First-principles data

* Y3Rh2Si4 (space group C2/m): DFT-r2SCAN mean atomic volume 18.7 Å³ per atom